Calculated properties

r2SCAN+D3(BJ) gives SnTiSe4 (space group P2/m) a unit-cell edge length a of 6.027 Å, a unit cell dimension b of 3.681 Å, a lattice parameter c of 6.552 Å, a mass density of 5.513 g/cm3, a nearest-neighbor distance averaged over all atoms of 2.600 Å and an angle β between the conventional lattice vectors a and c of 90.85 °.